First-principles data

CuAuGaAlTe4 [I-4] (temperature: 600, bands: hse06, doping: 19) was studied in Boltzmann transport at a constant relaxation time (r2SCAN's bands fitted to HSE06's, with spin-orbit coupling), where its thermoelectric power from the band structure alone for 10¹⁹ holes/cm³ at 600 K equals 319 μV/K, its hole conductivity effective mass at 600 K and a carrier concentration of 10¹⁹ cm⁻³ equals 0.46 m_0, its hole Fermi-surface complexity factor (carrier density 10¹⁹ cm⁻³, T = 600 K) equals 1.4, its (S²σ)_max for hole doping (CRTA, τ = 10 fs, T = 600 K) equals 17.2 μW/(cm K²), its doping-optimized p-type power factor along the most favorable axis at 600 K for a 10 fs scattering time equals 18.3 μW/(cm K²) and its p-type PF_best/PF_worst at 600 K and the optimal doping for the best axis equals 1.2.

In5Ga2N7 [P31] (temperature: 600, bands: hse06, doping: 19) was studied in Boltzmann transport at a constant relaxation time (r2SCAN's bands fitted to HSE06's, with spin-orbit coupling), where its thermoelectric power from the band structure alone for 10¹⁹ holes/cm³ at 600 K equals 506 μV/K, its hole conductivity effective mass at 600 K and a carrier concentration of 10¹⁹ cm⁻³ equals 1.16 m_0, its hole Fermi-surface complexity factor (carrier density 10¹⁹ cm⁻³, T = 600 K) equals 3.3, its (S²σ)_max for hole doping (CRTA, τ = 10 fs, T = 600 K) equals 35.1 μW/(cm K²), its doping-optimized p-type power factor along the most favorable axis at 600 K for a 10 fs scattering time equals 41.0 μW/(cm K²) and its p-type PF_best/PF_worst at 600 K and the optimal doping for the best axis equals 1.3.

Within Boltzmann transport at a constant relaxation time (r2SCAN's bands fitted to HSE06's, with spin-orbit coupling), Pb6Bi4SnTe11Se2 [P-1] (temperature: 600, bands: hse06, doping: 19) is found to have a thermoelectric power from the band structure alone for 10¹⁹ holes/cm³ at 600 K of 366 μV/K, a hole conductivity effective mass at 600 K and a carrier concentration of 10¹⁹ cm⁻³ of 0.80 m_0, a hole Fermi-surface complexity factor (carrier density 10¹⁹ cm⁻³, T = 600 K) of 2.2, a (S²σ)_max for hole doping (CRTA, τ = 10 fs, T = 600 K) of 18.5 μW/(cm K²), a doping-optimized p-type power factor along the most favorable axis at 600 K for a 10 fs scattering time of 25.3 μW/(cm K²) and a p-type PF_best/PF_worst at 600 K and the optimal doping for the best axis of 2.3.

Hg2MoS2Se6W3 [#164] (temperature: 600, bands: hse06, doping: 19) was studied in Boltzmann transport at a constant relaxation time (r2SCAN's bands fitted to HSE06's, with spin-orbit coupling), where its thermoelectric power from the band structure alone for 10¹⁹ holes/cm³ at 600 K equals 378 μV/K, its hole conductivity effective mass at 600 K and a carrier concentration of 10¹⁹ cm⁻³ equals 0.47 m_0, its hole Fermi-surface complexity factor (carrier density 10¹⁹ cm⁻³, T = 600 K) equals 2.9, its (S²σ)_max for hole doping (CRTA, τ = 10 fs, T = 600 K) equals 25.1 μW/(cm K²), its doping-optimized p-type power factor along the most favorable axis at 600 K for a 10 fs scattering time equals 37.8 μW/(cm K²) and its p-type PF_best/PF_worst at 600 K and the optimal doping for the best axis equals 1000.

Within Boltzmann transport at a constant relaxation time (r2SCAN's bands fitted to HSE06's, with spin-orbit coupling), Sb2Te3 [#62] (temperature: 600, bands: hse06, doping: 19) is found to have a thermoelectric power from the band structure alone for 10¹⁹ holes/cm³ at 600 K of 291 μV/K, a hole conductivity effective mass at 600 K and a carrier concentration of 10¹⁹ cm⁻³ of 0.35 m_0, a hole Fermi-surface complexity factor (carrier density 10¹⁹ cm⁻³, T = 600 K) of 1.6, a (S²σ)_max for hole doping (CRTA, τ = 10 fs, T = 600 K) of 13.2 μW/(cm K²), a doping-optimized p-type power factor along the most favorable axis at 600 K for a 10 fs scattering time of 17.2 μW/(cm K²) and a p-type PF_best/PF_worst at 600 K and the optimal doping for the best axis of 1.5.

CdZnAs2 [Pca21] (temperature: 600, bands: hse06, doping: 19) was studied in Boltzmann transport at a constant relaxation time (r2SCAN's bands fitted to HSE06's, with spin-orbit coupling), where its thermoelectric power from the band structure alone for 10¹⁹ holes/cm³ at 600 K equals 302 μV/K, its hole conductivity effective mass at 600 K and a carrier concentration of 10¹⁹ cm⁻³ equals 0.46 m_0, its hole Fermi-surface complexity factor (carrier density 10¹⁹ cm⁻³, T = 600 K) equals 1.2, its (S²σ)_max for hole doping (CRTA, τ = 10 fs, T = 600 K) equals 10.0 μW/(cm K²), its doping-optimized p-type power factor along the most favorable axis at 600 K for a 10 fs scattering time equals 14.0 μW/(cm K²) and its p-type PF_best/PF_worst at 600 K and the optimal doping for the best axis equals 2.6.

AuCuTe4W [#23] (temperature: 600, bands: hse06, doping: 19) was studied in Boltzmann transport at a constant relaxation time (r2SCAN's bands fitted to HSE06's, with spin-orbit coupling), where its thermoelectric power from the band structure alone for 10¹⁹ holes/cm³ at 600 K equals 387 μV/K, its hole conductivity effective mass at 600 K and a carrier concentration of 10¹⁹ cm⁻³ equals 0.58 m_0, its hole Fermi-surface complexity factor (carrier density 10¹⁹ cm⁻³, T = 600 K) equals 2.3, its (S²σ)_max for hole doping (CRTA, τ = 10 fs, T = 600 K) equals 17.7 μW/(cm K²), its doping-optimized p-type power factor along the most favorable axis at 600 K for a 10 fs scattering time equals 29.4 μW/(cm K²) and its p-type PF_best/PF_worst at 600 K and the optimal doping for the best axis equals 43.4.

BiSb3Te6 [#166] (temperature: 600, bands: hse06, doping: 19) was studied in Boltzmann transport at a constant relaxation time (r2SCAN's bands fitted to HSE06's, with spin-orbit coupling), where its thermoelectric power from the band structure alone for 10¹⁹ holes/cm³ at 600 K equals 201 μV/K, its hole conductivity effective mass at 600 K and a carrier concentration of 10¹⁹ cm⁻³ equals 0.20 m_0, its hole Fermi-surface complexity factor (carrier density 10¹⁹ cm⁻³, T = 600 K) equals 8.7, its (S²σ)_max for hole doping (CRTA, τ = 10 fs, T = 600 K) equals 39.6 μW/(cm K²), its doping-optimized p-type power factor along the most favorable axis at 600 K for a 10 fs scattering time equals 44.9 μW/(cm K²) and its p-type PF_best/PF_worst at 600 K and the optimal doping for the best axis equals 1.5.